Computed values

Formula, Space group, Case, Method, Result
RaSrHf2O6, "Cmmm, No. 65", -, DFT-r2SCAN, volume 14.4 Å³/atom
HfGeS, "P4/nmm, No. 129", -, DFT-r2SCAN, net moment 0.00 μB/atom
KP2N3F2, "P31m, No. 157", -, DFT-r2SCAN, energy of formation -1.51 eV/atom
Rb2Ba2PI3, "R-3m, No. 166", -, r²SCAN+rVV10, volume 43.4 Å³/atom
NaLiCu2O4, "P-1, No. 2", -, "r²SCAN, of the electrons alone", refractive index 2.375; birefringence 1.269
LiCaAl, Imma, -, isotropic Eliashberg theory in PBEsol, superconducting temperature by isotropic Eliashberg theory 0.0 K
Rb3KPd2O4, "Pmm2, No. 25", -, DFT-r2SCAN, net moment 0.00 μB/atom
LiI·H2O, "Pmma, No. 51", -, r²SCAN+D4, "holes' least distance to the next band, among the states near their edge 0.00 eV; hole mass in the lightest direction 0.63 mₑ; hole mass in the heaviest direction 3.22 mₑ; holes' distance to the next band at their edge 0.00 eV; ratio of the heaviest to the lightest hole mass within the layers 5.1; hole mass in the lightest direction within the layers 0.63 mₑ"
Zr3Cu2, I4/mmm, -, DFT (LDA), volume 17.4 Å³/atom
LiPtH, "P-6m2, No. 187", -, DFT-r2SCAN, phonon-limited resistivity at 300 K 5.2 μΩ cm
BaZn(BO3)F, "P-6, No. 174", -, DFT-HSE06, calculated least direct gap 6.10 eV
Na2Li2Cu2Se3, "I4mm, No. 107", temperature: 300, "PET-MAD, anharmonic (SCPH), static frequency at 300 K, on a structure that the potential relaxed and DFT didn't", static frequency of the lowest optical mode at Γ at 300 K by SCPH in a learned potential 36 cm⁻¹